monoclinic Ba₂La₃Te₆ (barium lanthanum telluride) (space group C2/m)
functional: r2SCAN+rVV10
elastic constant C44: 26.3 GPa
elastic constant C55: 26.8 GPa
elastic constant C66: 19.7 GPa
elastic constant C15: -13.3 GPa
elastic constant C25: 11.8 GPa
elastic constant C35: -0.6 GPa

monoclinic CaLa₂Ni₄Ga₂ intermetallic (space group C2/m)
functional: r2SCAN
elastic constant C11: 104 GPa
elastic constant C12: 59.0 GPa
elastic constant C13: 59.5 GPa
elastic constant C22: 143 GPa
elastic constant C23: 64.5 GPa
elastic constant C33: 126 GPa